Compound & Symmetry & Case & Theory & Remark & Result \\
\hline
trigonal Ru2RhCo5 & P3m1, #156 & - & HSE06 hybrid DFT & doubtful: it includes the strain energy of another functional's geometry & formation energy 0.1 eV/atom \\
(101) tetragonal Ba4AgIn surface & P4/mmm, #123 & 15.9 Å slab & r2SCAN meta-GGA & - & surface energy 0.5 J/m2 \\